Calculated properties

At the r2SCAN+rVV10 level, SbO(AsO4) (space group P21/c, #14) shows a magnetic moment per atom of 0.00 μB per atom.

At the r²SCAN level, Mg2Sn7Te10 (space group R-3m) (remark: the magnetic order is undecided) shows a magnetic moment per atom of 0.01 μB per atom.

According to r2SCANh, Li4Mg2GeSe2 (space group I-4m2, #119) has a magnetic moment per atom of 0.00 μB per atom.

At the r²SCAN level, Ti6C5Sb (space group P63/mmc, #194) shows a magnetic moment per atom of 0.00 μB per atom.

At the r²SCAN level, GeAs2O5 (space group P21, #4) shows a magnetic moment per atom of 0.00 μB per atom.

According to r2SCANh, BiRhHf14Ti8O48 (space group Cmm2, #35) has a magnetic moment per atom of 0.00 μB per atom.

At the r²SCAN level, Ti2SnO6 (space group P321) shows a magnetic moment per atom of 0.00 μB per atom.

At the r²SCAN level, Cu4WO5 (space group I4) shows a magnetic moment per atom of 0.00 μB per atom.

According to r2SCAN+D4, NbOCl2 (space group C2) has a magnetic moment per atom of 0.00 μB per atom.

According to r2SCAN+rVV10, Li3CdAsSe (space group R-3m, #166) has a magnetic moment per atom of 0.00 μB per atom.

At the r²SCAN level, BaTa2O6 (space group Fm-3m, #225) shows a magnetic moment per atom of 0.00 μB per atom.

According to PBEsol, RuPdBe2 (space group Pmma) has a magnetic moment per atom of 0.00 μB per atom.

According to HSE06, MnGaO3 (space group C2/m, #12) has a magnetic moment per atom of 0.00 μB per atom.

According to r2SCAN+U, KLiCu2Si4O12 (space group C2/m, #12) has a magnetic moment per atom of 0.00 μB per atom.

At the HSE06 level, Ba2InZrO5F (space group P4mm, #99) shows a magnetic moment per atom of 0.00 μB per atom.

At the HSE06 level, LuZnAsO (space group R-3m) shows a magnetic moment per atom of 0.00 μB per atom.

At the r²SCAN level, Ag3Hg(AsO4)Te (space group P212121) shows a magnetic moment per atom of 0.00 μB per atom.

At the r²SCAN level, K3(SH)2(SeH) (space group P-1) shows a magnetic moment per atom of 0.00 μB per atom.

According to r²SCAN, SrCu3Al2 (space group Cmmm, #65) has a magnetic moment per atom of 0.00 μB per atom.

According to r²SCAN, YCu7O12 (space group Im-3, #204) has a magnetic moment per atom of 0.00 μB per atom.

According to r²SCAN, LaAgSb2 (space group P4/nmm) has a magnetic moment per atom of 0.00 μB per atom.

According to r²SCAN, full-Heusler Co2VGa has a magnetic moment per atom of 0.50 μB per atom. Experiment gives it a saturation moment per atom of 0.487 μB (L2_1).

At the r²SCAN level, PbHfO4 (space group Cmmm, #65) shows a magnetic moment per atom of 0.00 μB per atom.

At the r2SCAN+rVV10 level, Mg4N2Se (space group Fd-3m, #227) shows a magnetic moment per atom of 0.00 μB per atom.